AgAu₄Mn(101) slab (#123), 12.5-Å-thick slab
functional: WC
remark: not the ground state
calculated band gap: 0.00 eV

KNa₂NiO₂ (#139)
functional: GGA-PBEsol
remark: doubtful: the average over energy may be far from the value at the Fermi level itself, and can even change the other way
density of states within about 0.4 eV of the Fermi level: 0.453 states/eV per atom

Ge₃Pd₂SiTi₄ (#38)
functional: r2SCAN meta-GGA
transverse speed of sound in a polycrystal: 3.489 km/s
elastic Debye temperature: 463.8 K

AlAsInP (#25)
functional: HSE06 hybrid DFT
energy of formation: -0.49 eV/atom

Cd₄FeOSe₄(100) slab (#82), 9.1-Å-thick slab
functional: r2SCAN meta-GGA
calculated band gap: 0.00 eV

GaTi₂ (#63), Hf(Ti) (next to 6 Ga and 6 Ti), 12.5% Hf doping
functional: optB86b-vdW
density of states within about 0.4 eV of the Fermi level: 1.011 states/eV per atom

AmP (Fm-3m), (001) surface, 11.3 Å film
functional: GGA-PBEsol
mean distance to the nearest neighbour: 2.789 Å
distance between the film's outermost nuclei: 8.392 Å
shortest distance between two atoms: 2.785 Å

AgCu₄Pt₂(11-20) slab (#160), 4.0-Å-thick slab
functional: r²SCAN+D3(BJ)
surface energy: 2.24 J/m2

Hg2Zn3Se3Te2 (Cm), In substituting for Zn (site 1 of 3), 1 in 9
functional: r²SCAN+rVV10
calculated widest gap near the Fermi level: 0.215 eV
calculated gap between filled and empty levels: 0.000 eV

MgO₄Y₂ (#74), Hf(Y) (6-fold site), on 1 of 8 sublattice sites
functional: SOGGA11
remark: doubtful
net spin moment of the cell: 0.000 μB
largest spin moment on one atom: 0.000 μB

Sr2ZnAsBi (Cmc21)
functional: GGA-PBEsol
energy of formation: -0.83 eV/atom

B₃C₂Hf₁₅N₁₀ (#12), near pair
functional: HSE06 hybrid DFT
remark: doubtful: it includes the strain energy of another functional's geometry
interaction energy of the pair (negative for attraction): 0.094 eV